Computed values

trigonal ordered MoSe0.5Te1.5 (P3m1, trigonal), ordering with P3m1 symmetry, 20% of pairs unlike; rev-vdW-DF2; E − E(P-3m1 order, 20% unlike pairs): -1.216 meV per atom
W2SSe3 (P-3m1), P-3m1 order with 5% unlike pairs; SevenNet-0+D3(BJ) (machine-learned potential); E − E(P-3m1 order, 20% unlike pairs): 0.951 meV per atom
trigonal ordered WS1.5Se0.5 (P-3m1, trigonal), ordering with P-3m1 symmetry, 5% of pairs unlike; SevenNet-l3i5 (machine-learned potential) (remark: doubtful: it includes the strain energy of another functional's geometry); E − E(P-3m1 order, 20% unlike pairs): 0.325 meV per atom